Simulation summary

Crystal, Symmetry, Functional, Lowest direct exciton binding energy [eV], Lowest bright exciton energy [eV]
MoAuLiO₄, I4̄, HSE06+BSE, 0.986, 2.467